Calculated properties

crystal; symmetry; theory; remark; excess enthalpy over a mechanical mixture of P4/mmm SrHfPt2 and P4/mmm SrTiPt2 [meV atom⁻¹]
orthorhombic Sr3HfTi2Pt6 intermetallic; Cmmm; AM05; doubtful: it includes the strain energy of another functional's geometry; 4.526